Computed values

A (110) slab of Ba3LaAg4 [P4/mmm] (slab thickness = 13.9 Å) was studied in HISS, where its DOS within ~0.2 eV of EF equals 0.823 states/eV per atom.
A (100) slab of Hf2TiCrN4 [I-4m2] (slab thickness = 8.8 Å) was studied in DFT (r2SCAN), where its DOS within ~0.2 eV of EF equals 0.245 states/eV per atom, its spin polarisation near the Fermi level equals 2.15 % and its maximum site-projected spin moment equals 3.115 μ_B.
A (110) slab of ScPtAgIn [F-43m] (slab thickness = 11.6 Å) was studied in TM (remark: doubtful), where its DOS within ~0.2 eV of EF equals 0.522 states/eV per atom.
Within DFT (PBEsol), a (100) slab of CoSn2 (cobalt distannide) [I4/mcm] (slab thickness = 6.3 Å) is found to have a DOS within ~0.2 eV of EF of 0.757 states/eV per atom.
Within AM05, the (101) surface of PtAu4 [I4/m] (3.4 Å film) (remark: doubtful) is found to have a DOS within ~0.2 eV of EF of 0.425 states/eV per atom.
Within hybrid DFT (HSE06), a (111) slab of L12 TiRh3 (slab thickness = 8.8 Å) is found to have a DOS within ~0.2 eV of EF of 0.696 states/eV per atom.
Within DFT (PBEsol), a (001) slab of Rh2MoO6 [P42/mnm] (slab thickness = 9.0 Å) is found to have a DOS within ~0.2 eV of EF of 0.603 states/eV per atom.
Within DFT (PBEsol), a (10-11) slab of VCu2 [P6/mmm] (slab thickness = 10.0 Å) is found to have a DOS within ~0.2 eV of EF of 0.589 states/eV per atom.
NiSeS [R-3m] was studied in r2SCAN+D3(BJ), where its DOS within ~0.2 eV of EF equals 0.439 states/eV per atom.
Within DFT (LDA), Ti4Nb4Zn [I4/mmm] is found to have a DOS within ~0.2 eV of EF of 1.253 states/eV per atom.
A (110) slab of ScNiAl4 [P21/m] (slab thickness = 3.8 Å) was studied in r2SCAN+rVV10 (remark: doubtful), where its DOS within ~0.2 eV of EF equals 0.627 states/eV per atom.
Ta2Ti3C5 [Immm] was studied in BEEF-vdW, where its DOS within ~0.2 eV of EF equals 0.290 states/eV per atom.
A (010) slab of NbRu4CuAl4 [Amm2] (slab thickness = 4.2 Å) was studied in hybrid DFT (HSE06), where its DOS within ~0.2 eV of EF equals 0.411 states/eV per atom.
A (100) thin film of RuAl8 (roughly 13 Å in thickness, a {110} face of the cubic parent, outermost aluminum substituted with gallium) was studied in HISS, where its DOS within ~0.2 eV of EF equals 0.363 states/eV per atom.
Within DFT (PBEsol), a (110) film of Pt4Pd5Zn4 (about 14 Å thick (on the ordered crystal's own axes), with Ir for the outermost Pt) is found to have a DOS within ~0.2 eV of EF of 0.818 states/eV per atom, a spin polarisation near the Fermi level of -16.38 % and a maximum site-projected spin moment of 0.588 μ_B.
The (010) surface of Y2NiSi2 [C2/m] (8.3 Å film) was studied in DFT (PBEsol), where its DOS within ~0.2 eV of EF equals 0.869 states/eV per atom.